Ti₅MoN₆ (C2/m, no. 12) was studied in DFT-PBEsol, where its density of states N(E) averaged over approximately E_F ± 0.4 eV equals 0.438 states/eV per atom.

Within DFT-PBEsol, TaNbN2 (P3m1) (at 5 GPa) is found to have a density of states N(E) averaged over approximately E_F ± 0.4 eV of 0.301 states/eV per atom.

Within DFT-PBEsol, YCu₄Al₈ (I4/mmm, no. 139) (ε_biax = -1.5% in the (001) plane) is found to have a density of states N(E) averaged over approximately E_F ± 0.4 eV of 0.259 states/eV per atom, a strain energy per atom of 5.170 meV atom⁻¹ and a mean in-plane stress σ_∥ (positive = tensile) of -3.709 GPa.

Within DFT-PBEsol, TiWTaC₃ (C2/m, no. 12) is found to have a density of states N(E) averaged over approximately E_F ± 0.4 eV of 0.354 states/eV per atom and a relative energy E_rel (reference: Imm2 ordering) of 2.968 meV atom⁻¹.

NbW2MoSe8 (Pmm2) was studied in r2SCAN+D3(BJ) (remark: doubtful: the average over energy may be far from the value at the Fermi level itself, and can even change the other way), where its density of states N(E) averaged over approximately E_F ± 0.4 eV equals 0.234 states/eV per atom.

TiNbC2 (Imma) was studied in DFT-PBEsol, where its density of states N(E) averaged over approximately E_F ± 0.4 eV equals 0.316 states/eV per atom and its relative energy E_rel (reference: R-3m ordering) equals 1.260 meV atom⁻¹.

GaAl2H9 (P-3m1) was studied in DFT-PBE, where its density of states N(E) averaged over approximately E_F ± 0.4 eV equals 0.040 states/eV per atom.

Within PW91, TiFe₆Si₆ (P6/mmm, no. 191) is found to have a density of states N(E) averaged over approximately E_F ± 0.4 eV of 0.817 states/eV per atom, a spin polarisation of the electronic states near the Fermi level of -35.78 % and a maximum spin magnetic moment on a single atom of 1.312 μ_B.